Simulation summary

PBE0-D3(BJ)/SMD//B3LYP-D4 predicts that aqueous Si-O scission with OH⁻ as the etching species (Si(OSiH₃)F₂-OSiH₃ cluster for SiO₂) (6 added explicit waters, c(etchant) = 1 mol/L, along the associative path) (remark: this method missed its lab check) has a complexation free energy at 25 °C (reactant complex minus separated reactants) of 35.7 kJ/mol, a Gibbs free energy of the first transition state (Si-O bond formation and H transfer) relative to the separated reactants at 25 °C of 44.2 kJ/mol, a ΔG(INT1, adduct) at 25 °C relative to separated reactants of -44.1 kJ/mol, a ΔG‡(TS2) with respect to the separated reactants for Si–O bond formation at 25 °C of 3.3 kJ/mol, a relative Gibbs energy of the adduct INT2 (25 °C, separated reactants as zero) of -4.9 kJ/mol and a Gibbs free energy change at 25 °C from the separated reactants to the third transition state (2 H transfers) of 21.7 kJ/mol.
r2SCAN predicts that an O atom (bonded to 1 In and 2 Ga; 3.68 Å from the defect) at an O vacancy (charge 0; the missing O was bonded to 1 In and 2 Ga; nearest metals In at 1.7 Å, Ga at 1.8 Å, Ga at 2.6 Å, Ga at 3.1 Å and In at 3.8 Å) in amorphous In-Ga-Zn oxide (In:Ga:Zn = 3:2:1) (remark: such values missed their lab check; a learned potential made the glass) has a ¹⁷O quadrupole coupling constant (C_Q) of 5.16 MHz and a η (EFG) of 0.31.
r2SCAN+rVV10 predicts that initially bare Cu2O(111), after adsorbing 4.8 HBr per nm² (1.24 nm² cell) (remark: a rebuilt layer, which a real surface needn't reach) has a vacuum level offset between the modified and unmodified surfaces (modified minus unmodified), referenced to the bulk-like region of the slab of 0.71 eV.
r2SCAN+rVV10 gives the RuAl(110)/wz-AlN(0001)/RuAl(110) stack in short circuit (8 cation planes thick, CsCl-type RuAl strained to fit the film, abrupt single-domain model, polarized from bottom to top, with one N vacancy in the outermost layer at the top interface, one per 83 Å², neutral cell, planes counted from the interface that the polarization points away from) (remark: not checked against measurements; the electrode is strained by up to 6.2%; an electrode reconstructed) a change in band position relative to the Fermi level in cation plane 7 on introducing the defect of -0.37 eV and a change in band position relative to the Fermi level in cation plane 8 on introducing the defect of -0.16 eV.
r2SCAN+rVV10 predicts that the band of the symmetric C-H stretch of CH2 bonded to C and N (mixed with the symmetric C-H stretch of CH3 bonded to N; the lower in wavenumber of 2 such; one mode per cell) at the reacting site after the step O-H* + Hf(NEtMe)4 → O-Hf(NEtMe)3* + HNEtMe on (101)-oriented alpha-cristobalite SiO₂ with 4.9 Q3 Si-OH surface sites per nm² (cell area 1.6 nm²) (remark: such values missed their lab check in r2SCAN+rVV10; the product may have lower forms) has a harmonic frequency ω of 2916 cm-1, an anharmonic wavenumber estimated from a Morse potential of 2778 cm-1 and a harmonic wavenumber after deuteration (H → D) of 2122 cm-1.
HSE06 on r2SCAN geometries predicts that heavily Zn-doped InAlP₂ (P-4m2) with 6.25% substitution on the Al sublattice (6.8×10²⁰ cm⁻³) (chemically ordered alloy, periodic neutral impurities, r2SCAN lattice of the undoped host, spin-orbit coupling neglected) (remark: not checked against measurements) has a hole–dopant scattering potential (rms matrix element × cell volume) for states 0.55 Å⁻¹ apart and 0.19 eV from the band edge of 44 eV Å³.
r2SCAN predicts that an O atom (bonded to 3 Ga; 2.48 Å from the defect) at interstitial H (charge -1; as H on metal; nearest metals Ga at 1.6 Å, Ga at 2.0 Å, Ga at 2.9 Å, Ga at 3.0 Å and In at 3.1 Å) in non-crystalline In-Ga oxide of metal composition In:Ga = 1:2 (remark: such values missed their lab check; a learned potential made the glass; usually not the lowest form at this charge) has a ¹⁷O quadrupole coupling constant (C_Q) of 6.11 MHz and a η (EFG) of 0.16.
r2SCAN-D4//ωB97X-D3(BJ) predicts that the gas-phase reaction WO₂Cl₂ + PH₃ → WO₂(PH₂)Cl + HCl (remark: the same calculation in ωB97M-V missed its lab check on activation energies) has a ΔH‡ (298 K, singlet path, vs. separated reactants) of 104.5 kJ/mol.
HSE06 ΔSCF on r2SCAN geometries gives a N_O-Ti_Hf pair in HfO₄Zr in Pc, no. 7 (polar orthorhombic phase, Hf and Zr in alternate (001) planes, charge +3, on the O site with 2 Hf at 2.04 to 2.13 Å and 1 Zr at 2.17 Å, atom: O with 1 N at 1.45 Å, 1 Ti at 1.99 Å, 1 Zr at 2.42 Å and 1 Hf at 2.77 Å, 1.5 Å from the defect) (remark: such values missed their lab check) an oxygen 1s core-electron binding energy minus its value at the same site in the defect-free lattice of 2.94 eV and an O 1s binding energy minus its site-averaged value in the defect-free lattice of 2.70 eV.
r2SCAN ΔSCF on r2SCAN+rVV10 geometries predicts that a Zn atom (bonded to 2 C, and to 2 Cu of the surface) of intact adsorbed ZnEt2 on clean (111) surface of copper (areal coverage of 0.67 per square nanometer) (remark: its lab check passed, but had no case like this; its calibration, in a metal, may not carry over; at best metastable, as a reacted form is lower) has a Zn 2p3/2 binding energy (referenced to the Fermi level, calibrated to one measured line) of 1021.16 eV.
r2SCAN+rVV10 gives the band of the symmetric Ge-Si stretch of Si bonded to two Cl and two Ge (mixed with the symmetric Si-Cl stretch of Cl bonded to Si; one mode per cell) at the reacting site after the step SiCl2(g) → SiCl2* (at the two atoms of one dimer (bare Ge and bare Ge)) on otherwise hydrogen-saturated 2×1 silicon (001) surface (cell area 2.4 nm²) (remark: the product may have lower forms; less sure, as it couples to atoms that were held) a relative contribution of the named vibration to the band of 47 %.
rev-vdW-DF2 predicts that surface reaction Ir(CH₃C(O)CHC(CH₂)O)(CO)₂* = Ir(CO)₂* + CH₃C(O)CHC(CH₂)O* at Ir(100) (remark: this method puts whole depositions too far uphill) has an energy of reaction with all species adsorbed separately of -0.32 eV.